{"formula": "uncovered (111) face of iridium", "case": "surface Ir atom (bonded to 9 Ir, and to C of the adsorbate; 0.2 Å above the adsorbate-free surface's top heavy atom) beside reacted HCHO (split into CHO (on Ir) and H (on Ir)), areal coverage of 0.98 per square nanometer", "xc": "r2SCAN on r2SCAN+rVV10 geometries", "remark": "other products may be lower", "ground-state partial charge on Ir from Bader analysis [e]": 0.04, "final-state Bader charge of Ir, including the core-hole charge [e]": -0.12}